Simulation summary

N-adatom 2×2 surface of GaN(0001), covered with H, reaction GaCl(g) → GaCl* (adsorption of a growth species), surface cell area 1.05 nm² by HSE06-D3(BJ)//r2SCAN+rVV10 (remark: not checked against measurements; a bond of the slab itself opens) -> E_ads (negative for exothermic adsorption) -1.84 eV
AlCl3 on the fluorinated β-Ga2O3(010) surface carrying 2.9 terminal and 8.7 bridging F atoms per nm², molecular adsorption, coverage 0.73 nm⁻² by HSE06-D3//r2SCAN+rVV10 (remark: not checked against measurements; the surface is metastable, as it has a lower form) -> adsorption energy referenced to half a gas-phase Al2Cl6 molecule -1.76 eV
one H2 molecule on free-standing monolayer h-BN with a single B vacancy by HSE06-D3(BJ) on r2SCAN+rVV10 geometries (remark: r2SCAN+rVV10 missed its lab check on the few such cases measured; the molecule can also react with the sheet) -> energy of physisorption (negative if energetically favourable) -0.062 eV
one He atom on free-standing pristine monolayer 1H-MoS2 by HSE06-D3(BJ) on r2SCAN+rVV10 geometries (remark: r2SCAN+rVV10 missed its lab check on the few such cases measured) -> energy of physisorption (negative if energetically favourable) -0.027 eV
AlMe2Cl adsorbate on Si(100)-(2×1) with every dimer atom carrying one Cl, molecular adsorption, coverage 0.85 nm⁻² by rev-vdW-DF2//r2SCAN+rVV10 (remark: not checked against measurements; at best metastable, as a reacted form is lower in r2SCAN+rVV10) -> adsorption energy referenced to ½ [Me2AlCl]2 0.28 eV
AlMe3 adsorbed on Ge(100)-(2×1), with one SH and one H on each dimer, and every SH on the same side of the row, molecular adsorption, coverage 0.78 nm⁻² by HSE06-D3//r2SCAN+rVV10 (remark: not checked against measurements; at best metastable, as a reacted form is lower in r2SCAN+rVV10) -> Ead with ½ E(Al2Me6) as the gas-phase reference -0.35 eV